First-principles data

Compound  Space group  System  Theory  Remark  Result
reaction Al(CH3)2Cl* → Al(CH3)Cl* + CH3* on Al/Co-terminated CoAl(110) precovered with 1.9 (EtCp) per nm²  -  1.6 nm² cell  harmonic transition-state theory on optB88-vdW//rev-vdW-DF2  the same calculation in rev-vdW-DF2 missed its lab check on clean surfaces' barriers; may be too fast, as any rise to the separated fragments isn't counted  base-10 logarithm of the reaction probability per incident gas molecule at 300 °C, if not blocked by the layer 0.0
NiSi  Pnma  MnP-type structure, axes b < a < c, in tension along [001], other stresses relaxed  RPBE  not well converged with the k-mesh, so an early peak may not be real  tensile stress (true) at 1% extension 1.22 GPa; tensile stress (true) at 2.5% extension 3.09 GPa; tensile stress (true) at 5% extension 4.68 GPa; tensile stress (true) at 7.5% extension 7.47 GPa; tensile stress (true) at 10% extension 10.4 GPa; tensile stress (true) at 12.5% extension 12.5 GPa
H-covered Si0.5Ge0.5(100) surface (2×1, 1 H on each dimer atom)  -  etch step (*Ge)2(*GeH)SiH + HF(g) → (*Ge)(*GeH)SiHF + *GeH (HF breaking the Si-Ge back bond), at the Si that starts bonded to H at 1.49, Ge at 2.38, Ge at 2.39 and Ge at 2.45 Å, whose 2.39 Å bond breaks, 1.22 nm² cell  r2SCAN+rVV10  one random arrangement of the alloy  Si-F distance at the transition state (a bond that the reaction forms) 1.95 Å; Ge-H distance at the transition state (a bond that the reaction forms) 1.90 Å; scissile F–H bond length in the transition structure 1.08 Å; scissile Si–Ge bond length in the transition structure 2.86 Å; lower bound for the imaginary wavenumber at the transition state 515 cm-1
rutile cell of 16 TiO2 formula units with 2 Ti replaced with Lu and 1 O atom removed  -  lowest arrangement found, stress-free, space group P1, the ideal rutile cell's axes a ≤ b  DFT (LDA)  the same calculation in r2SCAN+rVV10 missed its lab check; the rutile cell can't hold a distortion that may lower it; the cell is polar, so this may be a frozen ferroelectric's response; undoped rutile TiO2 comes out much too soft  soft-mode frequency along the a axis 192 cm-1; b-axis soft-mode frequency 192 cm-1; soft-mode frequency along the c axis 47 cm-1; relative contribution of the soft mode to the lattice dielectric constant along a 0.12; soft-mode dielectric strength normalised to the sum over all polar phonons (E ∥ b) 0.12; proportion of the ionic dielectric response along c arising from the soft phonon 0.66
adsorbed BH on the (111) surface of iridium  -  1.03 nm² cell  rev-vdW-DF2  -  electron work function at a surface coverage of 23.3 nm⁻² 4.36 eV; average Bader charge per adsorbate at a coverage of 23.3 nm⁻² 0.22 e
clean W(110) surface  -  reaction [C2H3O2]* + Mo(C6H6)2 → [C2H3O2]Mo(C6H6)* + C6H6 at a full inhibitor layer of acetic acid (bound by AcOH → C2H3O2* + ½ H2; 7.4 per nm²), 1.48 nm² cell, gas at 10 Pa  transition-state theory on rev-vdW-DF2//r2SCAN+rVV10  not checked against measurements; a lower path may exist; from a constrained structure, not a true saddle; with estimated vibrations  Arrhenius Ea of the reaction from the adsorbed state at 250 °C 2.32 eV; lg(k/s⁻¹) for the reaction starting from the adsorbed state, 250 °C -10.4; log10 kr (reverse reaction, kr in s⁻¹) at 250 °C 0.8
gas-phase ion-pair formation e⁻ + MoCpF2 → MoF2⁺ + Cp⁻ + e⁻  -  -  r2SCAN-D4//ωB97X-D3(BJ)  not checked against measurements; a ground state's spin is unsure  0 K thermochemical limit for the reaction 10.65 eV
wurtzite GaN with Sc on 12.5% of the cation sites  -  stress-free, one quasi-random Ga42Sc6N48 cell, uniform polarization reversal through the layered hexagonal structure  DFT (LDA)  the same calculation in r2SCAN+rVV10 missed its lab check; real films switch at far lower fields  intrinsic coercive field from the maximum slope of the switching path, forward 32.7 MV/cm; intrinsic switching field from the maximum slope of the energy path, backward 32.7 MV/cm
one platinum atom on an unsupported 1H-phase WSe2 monolayer with one selenium vacancy on the upper side  -  -  RPBE on r2SCAN+rVV10 geometries  not checked against measurements  Ea for penetration of the sheet from above, from the landing site 5.24 eV; Eb(bottom→top) through the sheet, referenced to the landing site 2.18 eV
Rh-site vacancy at the Si-terminated surface of the MnP-type RhSi(011) slab  -  ideal cut, lowest-energy termination  r2SCAN + transition-state theory with r2SCAN vibrations  this method missed its lab check on pure metals' adatoms; a lower path may exist  log10 of the defect diffusion coefficient along [100] in cm²/s at 300 °C -17.6; log10 of the surface diffusion coefficient for mass transport times layer thickness, δD_s in cm³/s, at 100 °C along [100] for the stoichiometric crystal -53.5; log10 of the surface diffusion coefficient for mass transport times layer thickness, δD_s in cm³/s, at 300 °C along [100] for the stoichiometric crystal -37.4; log10 of the surface diffusion coefficient for mass transport times layer thickness, δD_s in cm³/s, at 400 °C along [100] for the stoichiometric crystal -32.9
α-cristobalite SiO2(101) with 4.9 single silanols per nm²  -  etch step (*NH)2(*O)SiF + H2O(g) → (*NH)2SiF(OH) + *OH (H2O breaking the Si-O back bond; NH in place of two of the site's O neighbours), 1.63 nm² cell  HSE06-D3(BJ)//r2SCAN+rVV10 with a ωB97M-V cluster correction  not checked against measurements  initial-state adsorption energy Ead (negative for binding) -0.66 eV; product energy relative to the separated reactants 0.24 eV
NiAl  Pm-3m, no. 221  chemical (antisite) disorder, long-range order parameter 0.75, where 1 is ordered and 0 random  DFT-PBEsol  -  crystal density 5.95 g/cm³; ΔV/V0 vs. the defect-free crystal with equal site count (uncertainty ≥ 0.5 percentage points) 2.4 %
a-InGaZnO4 (low density, 5.24 g/cc)  -  In atom (bonded to 5 O; 3.43 Å from the defect) at an O vacancy (charge +2; the missing O was bonded to 2 In and 1 Ga; nearest metals In at 2.4 Å, Ga at 2.5 Å, In at 2.6 Å, Ga at 3.2 Å and In at 3.4 Å)  DFT-r2SCAN  not checked against measurements; a learned potential made the glass; without the cell's charged background, about 0.2 eV higher per unit of positive charge; with the core hole its sign may differ  ΔEB(In 1s, initial state) with respect to the pristine-film In average 0.49 eV; ΔEB(In 1s, initial state) with respect to the same site in the defect-free cell 0.21 eV
Ca-substituted polar orthorhombic HfO2 with Ca on 3.12% of cation sites and 1.56% of the O sites vacant to compensate it  -  (111) film at -2% biaxial strain, one quasi-random Hf31CaO63 cell, uniform polarization reversal with the polar and spacer layers swapping roles  HSE06 on r2SCAN+rVV10 geometries  not checked against measurements  ferroelectric switching barrier 49.8 meV per formula unit
wurtzite GaN  P63mc  interstitial Mo, net spin 2 μB at charge +4 and 3 μB at charge +3, in a metastable form at charge +4  HISS  an unsure charge correction; this method missed its lab check  (3+/4+) transition level above the valence band 0.51 eV; (3+/4+) transition level below the conduction band 3.54 eV
Mo  Im-3m, no. 229  chromium replacing molybdenum at the pure edge (1/2)⟨111⟩ dislocation, Burgers vector 1/2⟨111⟩, line along ⟨112⟩, glide plane (110), one defect per 7.7 Å of line  DFT-PBEsol  -  Cr nearest-neighbour distance at the dislocation core 2.35 Å; Löwdin atomic charge of Cr at the dislocation core 0.28 e; lowest-energy site to core center distance 1.0 Å; ΔV/V (Voronoi) of its most favorable site in the clean core -3.4 %
hydroxylated α-Al2O3(0001), with 15.3 bridging OH per nm²  -  C atom (in C8H10O2Ru; bonded to 3 H and C; one of 2 alike) of the adsorbed product of the step Ru(dmbd)(CO)3 → Ru(dmbd)(CO)2* + CO (dmbd = 2,3-dimethylbutadiene), coverage 0.73 per nm²  r2SCAN ΔSCF on r2SCAN+rVV10 geometries  not checked against measurements; the product may have lower forms  core-level C 1s binding-energy shift (relative to C bonded to 3 H and C in gaseous Ru(dmbd)(CO)3) -1.08 eV; initial-state part of the C 1s shift (relative to C bonded to 3 H and C in gaseous Ru(dmbd)(CO)3) -0.45 eV; final-state (screening) part of the C 1s shift (relative to C bonded to 3 H and C in gaseous Ru(dmbd)(CO)3) -0.63 eV
a stack of amorphous HfO2 on amorphous InGa3Zn2O8  -  interface 2  DFT-HSE06  one small model of the interface; this method missed its lab check  valence-band-edge difference, amorphous InGa3Zn2O8 minus amorphous HfO2 -0.06 eV; conduction band offset, EC(a-HfO2) − EC(a-InGa3Zn2O8) 2.76 eV
MoC  P-6m2, no. 187  Cu diffusing by the vacancy mechanism, on Mo's site, paired with a vacancy of Mo  optB86b-vdW on r2SCAN geometries  the same calculation in r2SCAN missed its lab check  activation energy of diffusion at a fixed vacancy concentration 2.34 eV
Al(EtCp)Cl2 adsorbed on Al/Ir-terminated IrAl(110)  -  -  RPBE//rev-vdW-DF2  the same calculation in rev-vdW-DF2 missed its lab check on binding energies  ΔG of adsorption at 200 °C and a pressure of 10 Pa, harmonic adsorbate model 0.40 eV; ΔG of adsorption at 300 °C and a pressure of 10 Pa, harmonic adsorbate model 0.71 eV; ΔG of adsorption at 400 °C and a pressure of 10 Pa, harmonic adsorbate model 1.02 eV
bare Cu(111) versus methylated amorphous SiO2 (a model of SiOCH), with 2.8 Si-CH3 and 1.4 OH per nm²  -  initial uptake of RuO4 after the inhibitor hexanethiol (100 Pa; a layer with a one-molecule gap in each cell wherever it stays), precursor at 10 Pa  transition-state theory on optB88-vdW//r2SCAN+rVV10 (no better than guessing on published processes)  r2SCAN+rVV10 missed its lab check on sticking probabilities; first steps on ideal surfaces, not a film's selectivity; one patch of a glass that a learned potential made; the slab may have a lower form; this approach missed its lab check on selectivity; uptake on Cu(111) is rough; uptake on SiOCH may be too low  log10 of the ratio of the uptake rate on Cu(111) to that on SiOCH at 150 °C 12.0; log10 of the ratio of the uptake rate on Cu(111) to that on SiOCH at 250 °C 10.5
substitutional O at the Sc site 4.9 Å below the Al/Sc-terminated Al3Sc(111) surface  -  O relaxes off the site  r2SCAN+rVV10 on rescaled rev-vdW-DF2 geometries  the same calculation in rev-vdW-DF2 missed its lab check on pure metals  energy to replace one scandium atom with oxygen, using gaseous H2O minus H2 as the source and solid scandium as the sink 1.93 eV
Al  Fm-3m, no. 225  (5 -1 1) surface plane, unreconstructed, vicinal to (100)  r2SCAN+rVV10 on rescaled PBEsol geometries  not checked against measurements  E_surf 1.30 J/m^2
clean Cu(111) surface  -  tetrakis(tert-butoxo)hafnium adsorbed on a full inhibitor layer of acetic acid (bound by AcOH → C2H3O2* + ½ H2; 6.7 per nm²), less one molecule per cell,, 1.48 nm² cell  transition-state theory on optB88-vdW//r2SCAN+rVV10  not checked against measurements; with estimated vibrations  log10 of the molecular desorption rate constant in s⁻¹ at 150 °C 9.1; log10 of the molecular desorption rate constant in s⁻¹ at 250 °C 11.4; log10 of the molecular desorption rate constant in s⁻¹ at 350 °C 12.9
transition state in the aqueous oxidation of the Ge-Ge bond of GeH2(GeH3)-GeH3 (a cluster model of germanium) by H2O2 with HCl  -  3 further explicit waters, etchant at 1 mol/L, its parts already together, one-step oxidation; at this point: 2 Ge-O bonds form, Ge-Ge breaks, O-O breaks and H transfer  ωB97M-V/SMD//B3LYP-D4  probably too high, as this functional overestimates saddles with a long O-O bond  Ge–Ge(leaving group) Wiberg bond index 0.74; IAO charge on the central Ge atom 0.19 e; q_IAO(leaving Ge) 0.39 e; bond order (Wiberg) of the nascent Ge–O bond 0.18
In-Ga-Zn oxide (amorphous, 4:1:1 metal atomic ratio)  -  O atom (bonded to 2 In and 1 Zn; 3.13 Å from the defect) at an O vacancy holding one H (charge -1; as H on metal; the missing O was bonded to 3 In and 1 Zn; nearest metals Ga at 1.7 Å, In at 1.7 Å, In at 2.5 Å, In at 2.9 Å and Zn at 3.2 Å)  DFT-r2SCAN  not checked against measurements; a learned potential made the glass; metals trap two of the electrons, and in HSE06 such forms are almost never as stable as charge +1; without the cell's charged background, about 0.2 eV higher per unit of positive charge; with the core hole its sign may differ  ΔEB(O 1s, initial state) with respect to the pristine-film O average 0.04 eV; ΔEB(O 1s, initial state) with respect to the same site in the defect-free cell 0.16 eV
Ru(PhEt) adsorbed on Ru(10-15)  -  PhEt: ethylbenzene  optB88-vdW//rev-vdW-DF2  the same calculation in rev-vdW-DF2 missed its lab check  formation energy with Ru(s), CH4(g) and H2(g) as reference states 5.05 eV
Ca/Ti co-substituted wurtzite GaN with cation-site fractions of 8.33% Ca and 8.33% Ti  -  (0001) film at -2% biaxial strain, one quasi-random Ga40Ca4Ti4N48 cell  DFT-PBEsol  not checked against measurements  thickness-extensional coupling factor squared, k_t² 1.9 %
Pt2Si(110) surface  I4/mmm, no. 139  outer planes as cut: Si/Pt2/Si/Pt2 at depths of 0.0/1.4/2.8/4.2 Å, axes: 4.0 × 4.0 × 6.0 Å  optB88-vdW//rev-vdW-DF2  not checked against measurements  E_surf (at mid-range chemical potentials) 1.77 J/m^2
3C-SiC  F-43m, no. 216  F substitutional on C, in its lowest form at each charge  DFT-HSE06  it may have changed its form; a charge isn't stable at this strain; not checked against measurements  charge transition level ε(+2/+1) relative to the VBM at -2% biaxial strain in the (001) plane, most favorable defect orientation 0.803 eV; CTL (+2/+1) from the valence band edge at -1% strain, [110] uniaxial loading, most favourable orientation 1.005 eV
ferroelectric orthorhombic (Pca2_1) Hf0.5Zr0.5O2(001) sandwiched between short-circuited Si-terminated CoSi2(001) electrodes  -  16 cation planes thick, ordered alloy, fluorite-type CoSi2 strained to fit the film, abrupt single-domain model, polarization counted from cubic fluorite  LDA on r2SCAN+rVV10 geometries  the same calculation in r2SCAN+rVV10 missed its lab check; the electrode is strained by up to 5.1%; includes any change in the interface's bonding  Φn(P away from electrode) − Φn(P toward electrode) 0.00 eV
HNMe2 adsorbed on bare β-Ga2O3(010)  -  coverage 0.73 per nm², intact  RPBE-D3//r2SCAN+rVV10  the surface is metastable, as it has a lower form  adsorption energy (negative if bound) -1.95 eV